First-principles data

[PET-OMAD-S (machine-learned potential)] CsRbSn2Br6 (P4/mmm), 2 + 2 superlattice: enthalpy of formation = -1.3 eV/atom